DFT results

compound; symmetry; case; theory; remark; ¹³⁹La Fermi contact hyperfine coupling [MHz]; anisotropic HF constant b of ¹³⁹La (defined by A∥ = a + 2b) [MHz]
hexagonal La2O3; P-3m1; Y on La's site next to a vacancy of O, charge -1, spin 1/2, on the O site with 6 La at a mean 2.73 Å, about C1 symmetry, nucleus: La with 7 O at 2.37 to 2.91 Å, 3.73 Å from the atom with the most spin; DD-PBE0 on HSE06 geometries; "this charge is never the stable one; the defect's images may have set the spin's place; the isotropic part lacks core polarization"; -7.77; 4.24